According to rev-vdW-DF2//r2SCAN+rVV10, the reaction Sn-O-H* + InMe3 → Sn-O-InMe2* + CH4 (next cycle's ligand exchange; following O-H* + SnCl4 → O-SnCl3* + HCl and then O-SnCl3* + H2O → O-SnCl2(OH)* + HCl and then O-SnCl2(OH)* + H2O → O-SnCl(OH)2* + HCl and then O-SnCl(OH)2* + H2O → O-Sn(OH)3* + HCl; the grafted Sn is bonded to one O and one OH of the surface) on α-cristobalite SiO2(101) with a single-silanol density of 4.9 nm⁻² (A_cell = 1.63 nm²) (remark: not checked against measurements; the starting surface has a lower form) has an adsorption energy prior to reaction (negative values indicate binding) of -0.83 eV.